Calculated properties

Formula; Space group; System; Theory; Remark; Result; experimental value
BeHgTe3Zn(010) slab; Cm, monoclinic; 8.5-Å-thick slab; LAK; -; E_vac − E_CBM 3.34 eV; -
ordered In0.5Ga0.5P(11-20) slab; R-3m, rhombohedral; 3.8-Å-thick slab; LDA; -; electronic DOS in a window of about ±0.2 eV centered on the Fermi energy 0.228 states/eV per atom; -
Cu3Ni5; I4/mmm, tetragonal; copper-site manganese (next to 4 Cu and 8 Ni), doped with 16.7% manganese; WC; doubtful; "electronic DOS in a window of about ±0.4 eV centered on the Fermi energy 1.149 states/eV per atom; electron spin polarization in an energy window around EF -32.67 %"; -
cubic scandium nitride(110) slab; -; 9.6-Å-thick slab; PBE; -; IP 3.41 eV; -
PdSeTe; C2/m, monoclinic; -; RPBE; -; electronic DOS in a window of about ±0.2 eV centered on the Fermi energy 0.459 states/eV per atom; -
Co3Ge2SiTi3; P-6, hexagonal; -; AM05; -; calculated Eg 0.00 eV; -
Cd3Nb2P4; P-43m, cubic; cadmium-site silver, 1 of 12 replaced; PBEsol; -; ΔE_sub -0.15 eV; -
Pt3TeSe5; P3m1; neutral Se vacancy (site 4 of 5), 36-atom cell, from the pure elements; PBE+D3(BJ); -; energy of formation 1.94 eV; -
Li7Sn2; Cmmm, orthorhombic; neutral missing lithium atom (site 1 of 6), calculated in a cell of 36 atoms; PBEsol; -; "average outward displacement of the defect's nearest neighbors -0.191 Å; greatest distance moved by any host atom 0.319 Å"; -
MgNi2O3(10-10) slab; P-3m1, trigonal; 10.3-Å-thick slab; PBEsol; -; "average nearest-neighbor distance 1.960 Å; height difference between the highest and lowest nuclei in the film 8.998 Å; minimum interatomic distance 1.829 Å"; -
ordered InP0.5Sb0.5; P3m1, trigonal; -; PET-OMAD-S+D3(BJ) (machine-learned potential); -; V/N 28.8 Å³/atom; -
delta′-niobium nitride(10-10) slab; -; 10.2-Å-thick slab; PBEsol; -; work function 3.75 eV; NbN (phase not stated): work function 3.92 eV
ordered In0.5Ga0.5P0.5As0.5(11-20) slab; R3m, rhombohedral; 8.3-Å-thick slab; PBEsol; -; calculated smallest direct gap 1.319 eV; -
D023 zirconium trialuminide; -; aluminum-site gallium (site 2 of 3), doped with 16.7% gallium; r2SCAN; -; electronic DOS in a window of about ±0.4 eV centered on the Fermi energy 0.248 states/eV per atom; -
BiIn2Sb; P4mm, tetragonal; neutral indium antisite on the antimony site, calculated in a cell of 32 atoms; PBE+D3(BJ); -; electronic DOS in a window of about ±0.4 eV centered on the Fermi energy 0.366 states/eV per atom; -
Ir3Pt; P63/mmc, hexagonal; -; PBEsol; -; "lattice parameter a 5.438 Å; c-axis lattice parameter 4.482 Å; mass per unit volume 22.32 g/cc; average nearest-neighbor distance 2.710 Å; minimum interatomic distance 2.706 Å"; -